rSCAN gives CsRbGeCl3Br (space group No. 38) (remark: doubtful: it includes the strain energy of another functional's geometry) a ΔE_mix vs. I4mm Cs2GeCl3Br and I4mm Rb2GeCl3Br of 2.039 meV/atom. DFT-HSE06 predicts that the neutral oxygen vacancy (V_O) (site 2 of 2) in La3LuO6 (space group No. 148) (40-atom simulation cell, with respect to the elemental phases) has a ΔEf of 6.63 eV.